Simulation summary

Formula; System; Method; min. d(Mo–F), adsorbate Mo to surface F [Å]; Largest Mo-Cl bond length change upon adsorption [Å]
α-cristobalite SiO₂(101) with 4.9 F per nm² and adsorbed MoCl₅; undissociated, 0.61 molecules/nm²; r2SCAN+rVV10; 2.74; 0.051